With anisotropic Eliashberg theory in PBEsol, we obtain for AuBa₃ (space group P3̄m1) an anisotropic Eliashberg Tc of 0.1 K.

With anisotropic Eliashberg theory in PBEsol, we obtain for Cu₄PtSc (space group F4̄3m) an anisotropic Eliashberg Tc of 0.1 K.

With anisotropic Eliashberg theory in PBEsol, we obtain for Sc₅S₄ (space group P3̄m1) an anisotropic Eliashberg Tc of 3.1 K.

Calculations on BaRa (space group Pm3̄m) with anisotropic Eliashberg theory in PBEsol yield an anisotropic Eliashberg Tc of 0.0 K.

With anisotropic Eliashberg theory in PBEsol, we obtain for AlBe₂Nb₂ (space group Fdd2) an anisotropic Eliashberg Tc of 0.7 K.

Calculations on Al₂CaBaSi₂ (space group P6̄m2) with anisotropic Eliashberg theory in PBEsol yield an anisotropic Eliashberg Tc of 0.8 K.

Calculations on Be₄LaLiC₄ (space group P4/mmm) with anisotropic Eliashberg theory in PBEsol yield an anisotropic Eliashberg Tc of 10.2 K.

With anisotropic Eliashberg theory in PBEsol, we obtain for Au₃PtAcRa (space group P3m1) an anisotropic Eliashberg Tc of 0.2 K.

Calculations on Zr6RuPb2 (space group P-62m) with anisotropic Eliashberg theory in PBEsol yield an anisotropic Eliashberg Tc of 6.5 K.

Calculations on BiRhDy (space group F4̄3m) with anisotropic Eliashberg theory in PBEsol yield an anisotropic Eliashberg Tc of 1.4 K.

Calculations on InLi₅B₄ (space group P2/m) with anisotropic Eliashberg theory in PBEsol yield an anisotropic Eliashberg Tc of 23.4 K.

With anisotropic Eliashberg theory in PBEsol, we obtain for PdMoHf₄ (space group P4/mmm) an anisotropic Eliashberg Tc of 7.9 K.

With anisotropic Eliashberg theory in PBEsol, we obtain for BiThPo (space group P4/nmm) an anisotropic Eliashberg Tc of 0.0 K.

With anisotropic Eliashberg theory in PBEsol, we obtain for Zn₂Ir₃La (space group P6/mmm) an anisotropic Eliashberg Tc of 8.1 K.

Experimentally, SnCu (amorphous, metallic glass) has a superconducting temperature of 3.01 K. Calculations on NiAs-type SnCu (space group P6₃/mmc) with anisotropic Eliashberg theory in PBEsol yield an anisotropic Eliashberg Tc of 0.0 K.

Calculations on SrPd2Al2 (space group I4/mmm) with anisotropic Eliashberg theory in PBEsol yield an anisotropic Eliashberg Tc of 0.6 K.

With anisotropic Eliashberg theory in PBEsol, we obtain for IrBaSi (space group P2₁3) an anisotropic Eliashberg Tc of 6.6 K.

With anisotropic Eliashberg theory in PBEsol, we obtain for PdLa (space group Cmcm) an anisotropic Eliashberg Tc of 0.2 K.

Calculations on AuRa₃ (space group P3̄m1) with anisotropic Eliashberg theory in PBEsol yield an anisotropic Eliashberg Tc of 0.0 K.

When Au0.25Sb0.75 (alloy, simple cubic, Pm-3m) is measured, the superconducting temperature is 6.7 K (metastable, splat-cooled). With anisotropic Eliashberg theory in PBEsol, we obtain for AuSb₃ (space group R3̄m) an anisotropic Eliashberg Tc of 4.1 K.

Calculations on PtTcTi₂ (space group Fm3̄m) with anisotropic Eliashberg theory in PBEsol yield an anisotropic Eliashberg Tc of 2.0 K.

With anisotropic Eliashberg theory in PBEsol, we obtain for Y₄SiS₃ (space group I4/mmm) an anisotropic Eliashberg Tc of 0.0 K.

Calculations on MgNiAs (space group F-43m) with anisotropic Eliashberg theory in PBEsol yield an anisotropic Eliashberg Tc of 0.6 K.

With anisotropic Eliashberg theory in PBEsol, we obtain for HfNbCN (space group P4/mmm) an anisotropic Eliashberg Tc of 10.0 K.